formula, symmetry, system, method, remark, result
"monoclinic HfO₂ in P21/c symmetry with an Zr fraction of 25% on the cation sites, dopants occupying neighbouring cation planes in turn, the planes normal to c of the polar phase", -, "stress-free, Hf24Zr8O64 cell", DFT (LDA), -, "direction-averaged clamped-strain static permittivity 18.0; lowest principal low-frequency permittivity at constant strain, electronic plus ionic 14.6; intermediate principal clamped static permittivity ε^S 18.6; largest principal static dielectric constant at fixed strain 20.7"
amorphous phase of In-Ga-Zn-O with 1:1:2 cation stoichiometry, -, "O atom (bonded to 1 In, 2 Ga and 1 Zn at 1.89 to 2.44 Å), defect-free, quenched sample 4", r²SCAN with semicore states, such values missed their lab check; a learned potential made the glass, ¹⁷O C_Q 5.27 MHz
substitutional Co on the Se site in freestanding 2H-WSe₂ monolayer, -, -, DFT-HSE06, "a hybrid suits the metal reservoir poorly; a lower bound, as the guest's own compounds aren't counted; not checked against measurements", "uncharged-defect formation energy (W-rich, μ_Co from bulk hcp Co) 2.44 eV; uncharged-defect formation energy (Se-rich, μ_Co from bulk hcp Co) 3.41 eV"
the gas-phase dissociation GaMe2(SMe)⁻ → GaMe2⁻ + SMe, -, -, ωB97M-V//ωB97X-D3(BJ), not checked against measurements, dissociation energy (T = 0 K) 2.69 eV
Cl–Si bond scission of SiCl* to Cl* + Si* over Ni(111), -, -, harmonic transition-state theory on RPBE//rev-vdW-DF2, -, "base-10 logarithm of the forward reaction rate constant in s⁻¹ at 200 °C 3.0; base-10 logarithm of the forward reaction rate constant in s⁻¹ at 300 °C 4.7; base-10 logarithm of the forward reaction rate constant in s⁻¹ at 400 °C 5.9; log10 of the site-normalized backward rate constant in s⁻¹ at unit coverages, 300 °C 8.5"
anti-Th3P4-type La₄Sb₃, -, r2SCAN structure, DFT-HSE06, "without dispersion, so weakly bound layers or chains may lie too far apart", Fermi velocity averaged over the Fermi surface 2.66 ×10⁵ m/s
bare W(110) surface, -, "reaction Hf(NMe2)4 → C8H23HfN4* + H* (by C-H scission; Hf(NMe2)4 = tetrakis(dimethylamido)hafnium) at a full inhibitor layer of 1,2,4-triazole (bound by triazole → C2H3N3*; 2.7 per nm²), less one molecule per cell,, 1.48 nm² cell, gas at 10 Pa", transition-state theory on rev-vdW-DF2//r²SCAN+rVV10, not checked against measurements; with estimated vibrations, "Arrhenius Ea of the reaction from the adsorbed state at 250 °C 0.82 eV; log10 of the surface reaction rate constant relative to the adsorbed state, k in s⁻¹, T = 250 °C 5.2; log10 of the reverse rate constant in s⁻¹ at 250 °C -0.2; decadic logarithm of the reaction probability per incident molecule at 250 °C -1.9"
"Si(100)-(2×1), with one H on each dimer atom", -, "reaction Ru(PhEt)(Et-chd) → Ru(PhEt)* + Et-chd (Ru(PhEt)(Et-chd) = (1-ethyl-1,4-cyclohexadiene)(ethylbenzene)ruthenium), 1.18 nm² cell, gas at 10 Pa", transition-state theory on optB88-vdW//r²SCAN+rVV10, "r2SCAN+rVV10 missed its lab check on sticking probabilities; a lower path may exist; from a constrained structure, not a true saddle; with estimated vibrations", "Arrhenius Ea of the reaction from the adsorbed state at 250 °C 0.36 eV; log10 of the surface reaction rate constant relative to the adsorbed state, k in s⁻¹, T = 250 °C 7.0; decadic logarithm of the reaction probability per incident molecule at 250 °C -4.0"
gas-phase oxidative addition of SiH₄ to Pt(CH₃)₂(CO)₂ to form PtH(SiH₃)(CH₃)₂(CO)₂, -, -, transition-state theory with Eckart tunneling on r²SCAN-D4//ωB97X-D3(BJ), the same calculation in ωB97M-V missed its lab check on rates; may be far slower at low pressure, log10 of the high-pressure-limit rate constant (cm³ molecule⁻¹ s⁻¹) at 100 °C -25.2; log10 of the high-pressure-limit rate constant (cm³ molecule⁻¹ s⁻¹) at 200 °C -22.7; log10 of the high-pressure-limit rate constant (cm³ molecule⁻¹ s⁻¹) at 300 °C -21.1; log10 of the high-pressure-limit rate constant (cm³ molecule⁻¹ s⁻¹) at 400 °C -19.9
"MFM capacitor at V = 0 (film: Pca21 Hf₀.₅Zr₀.₅O₂ (111), both electrodes: Ru (0001))", -, "6 cation planes thick, ordered alloy, hcp Ru strained to fit the film, abrupt single-domain model, polarization counted from cubic fluorite, with 1/2 O removed and 1/2 N added for each outermost cation at its top interface, polarized toward the top interface", LDA on r²SCAN+rVV10 geometries, not checked against measurements; includes any change in the interface's reconstruction, "energy change from the stoichiometric interface (relative to O2 and N2 at 0 K, uncorrected) 1.80 eV per O replaced"
gaseous Ta(OH)4, -, name: tetrahydroxotantalum, ωB97M-V//ωB97X-D3(BJ), -, Ta 5d component of the MO emptied upon vertical ionization 62 %; Ta 6s component of the MO emptied upon vertical ionization 21 %; O 2p component of the MO emptied upon vertical ionization 13 %; contribution from outside the free atoms' occupied shells to the orbital emptied by vertical ionisation 4 %; rms radius of the hole orbital for vertical ionization 1.5 angstrom
reaction Mo((CH3)3CN)2(CH3NCH2)(N(CH3)2)* → Mo((CH3)3CN)2(N(CH3)2)* + CH3NCH2* on Mo(111), -, -, r²SCAN+rVV10//rev-vdW-DF2, this method puts whole depositions too far uphill, "energy change of the surface reaction, each species adsorbed on its own -1.22 eV"
pristine Ir(111), -, "surface Ir atom (bonded to H and 9 Ir, and to C of the adsorbate; 0.2 Å above the adsorbate-free surface's top heavy atom) beside reacted CH2 (split into CH (on Ir) and H (on Ir)), coverage 0.98 per nm²", r²SCAN on r²SCAN+rVV10 geometries, other products may be lower, "Bader effective charge of iridium in the ground state 0.08 e; final-state partial charge on Ir from Bader analysis, including the charge of the core hole -0.11 e"
amorphous Si3N4 with 4.3 NH2 and 4.3 NH per nm², -, "reaction N-H* + HfCl4 → N-HfCl3* + HCl at a full inhibitor layer of acetic acid (bound by AcOH + NH2* → C2H3O2* + NH3; 4.3 per nm²), less one molecule per cell,, 1.16 nm² cell, gas at 10 Pa", transition-state theory on r²SCAN+rVV10, not checked against measurements; its edge-sharing tetrahedra may be unusually reactive; one patch of a glass that a learned potential made; the slab has a lower form; with estimated vibrations, "log10(r_net / s⁻¹) per site at 150 °C, competing reactions neglected -5.6; log10(r_net / s⁻¹) per site at 250 °C, competing reactions neglected -2.0; log10(r_net / s⁻¹) per site at 350 °C, competing reactions neglected 0.4"
Rh deposition on a Rh(111) substrate by thermal ALD with sequential CpRh(η2-C2H4)2 and NH₃ exposures, -, "doses: 10 Pa for 2 s then 100 Pa for 10 s, with 5 s purges", a mean-field microkinetic model on rev-vdW-DF2 (worse than guessing on published processes), "this model missed its lab check; the model has no sink for the precursor's carbon, so any that stays limits growth; rests on which adsorbates are assumed to crowd each other; the precursor may go on decomposing, so the real window may end far lower; the film may be impure", T_min of the ALD window (scan range 50–400 °C) 400 °C
dissociation of AlCl₂(NCO)⁺ into AlCl₂ and NCO⁺ in the gas phase, -, -, ωB97M-V//ωB97X-D3(BJ), not checked against measurements, dissociation energy (T = 0 K) 5.89 eV
reaction Al(CH3CH(CH2)CH3)2Cl* → Al(CH3CH(CH2)CH3)Cl* + CH3CH(CH2)CH3* on Al-terminated θ-CuAl2(001), -, -, rev-vdW-DF2, -, "stretched Al-C bond length in the TS geometry (bond breaking) 2.61 angstrom; magnitude of the TS imaginary frequency with the slab atoms held fixed 64 cm-1; q_ads(TS), net Bader charge -0.61 e; zero-point energy correction to the forward activation energy -0.01 eV"
zinc blende AlN with Mg on 12.5% of the cation sites and Mo on 4.17% of the cation sites, -, "stress-free, one quasi-random Al40Mg6Mo2N48 cell", DFT (LDA), not checked against measurements, a-axis length 4.399 angstrom
Mo2N, I41/amd, "free-standing 0.75 nm thick (101) film, 12 atomic layers, both faces Mo-terminated and cut 0.94 Å above the next Mo/N layer, 300 K, current along [010]", DFT-r2SCAN, not checked against measurements, ballistic conductance normalised to width 5.24 G₀/nm; Sharvin conductance per unit cross section GSh/A 0.541 ×10¹⁵ S/m²; specific ballistic conductance (G/A) divided by its bulk value 0.587; conductivity normalised by its bulk value at the same constant τ 0.408
Al₃Ti, I4/mmm, "free-standing 0.64 nm thick (001) film, D022 structure, 3 atomic layers, both faces Al-terminated", DFT-r2SCAN, not checked against measurements, "E − E_bulk per atom (0 K, μ of excess atoms set to that of metallic Al) 0.409 eV atom⁻¹; excess energy per unit nominal surface area at 0 K with metallic aluminum as the reference for surplus atoms 1.35 J m⁻²"
gaseous SbEtCl2, -, name: dichloro(ethyl)antimony, ωB97M-V//ωB97X-D3(BJ), not checked against measurements, vertical ionization potential 9.45 eV; adiabatic ionisation energy 9.06 eV; adiabatic electron affinity EA_ad 1.60 eV; VDE of the anion 3.29 eV
the aqueous cleavage of the Si-Ge bond of SiH2F-GeH3 (a cluster model of SiGe) by OH⁻, -, "3 further explicit waters, etchant at 1 mol/L, associative path", LC-ωPBE-D3(BJ)/SMD//B3LYP-D4, "this method missed its lab check; the change with temperature is unreliable; rough, as its top isn't a saddle; ωB97M-V's barriers for Ge and SiGe are far above those from measured etch rates", log10 of the Eyring rate constant per bond (s⁻¹) at 80 °C and 1 M etchant 6.2
gaseous Si(NMe2)(OEt), -, name: (dimethylamido)(ethoxo)silicon, r²SCAN-D4//ωB97X-D3(BJ), not checked against measurements, vertical ionization potential 8.22 eV; adiabatic ionisation energy 7.68 eV
amorphous In-Ga-Zn oxide (In:Ga:Zn = 1:1:4), -, "O atom (bonded to 2 In and 2 Zn; 3.09 Å from the defect) at an O vacancy (charge +2; the missing O was bonded to 1 In and 3 Zn; nearest metals In at 2.0 Å, Zn at 2.4 Å, Zn at 2.4 Å, Zn at 2.5 Å and Zn at 3.1 Å)", DFT-r2SCAN, "not checked against measurements; a learned potential made the glass; without the cell's charged background, about 0.2 eV higher per unit of positive charge; with the core hole its sign may differ", initial-state contribution to the O 1s binding energy shift from the average over O atoms in the defect-free film 0.44 eV; initial-state O 1s core-level binding energy shift relative to the same atom in the defect-free structure 0.33 eV